Calculated properties

Crystal  Space group  Method  Formation energy from the elements [eV atom⁻¹]
barium indium oxide Ba<sub>3</sub>In<sub>2</sub>O<sub>6</sub>  R-3c, #167  HSE06  -2.21